We ran r²SCAN on orthorhombic Lu3Co2Al3 (space group Cmcm) and found that its mass density is 8.01 g cm⁻³, its formation energy with respect to competing phases is 59 meV per atom, its cohesive energy E_c is 4.53 eV atom⁻¹ and its density of states at the Fermi level is 0.50 per eV per atom.